Computed values

r2SCAN gives AlIrF6 (space group R-3) a strongest infrared line of 590 cm-1, a strongest infrared line's intensity of 1311 km/mol, a total infrared intensity of 2805 km/mol and a highest polar longitudinal frequency of 732 cm-1. r2SCAN+rVV10 and r2SCAN predicts that BaAl2Se4 (space group Cccm) has a strongest infrared line of 327 cm-1, a strongest infrared line's intensity of 771 km/mol, a total infrared intensity of 1927 km/mol and a highest polar longitudinal frequency of 410 cm-1. r2SCAN predicts that LaBiCu2O2Se2 (space group P4mm) has a strongest infrared line of 266 cm-1, a strongest infrared line's intensity of 3356 km/mol, a total infrared intensity of 6661 km/mol and a highest polar longitudinal frequency of 510 cm-1. r2SCAN gives LiSr4B3N6 (space group Im-3m) a strongest infrared line of 1699 cm-1, a strongest infrared line's intensity of 5139 km/mol, a total infrared intensity of 10443 km/mol and a highest polar longitudinal frequency of 1732 cm-1.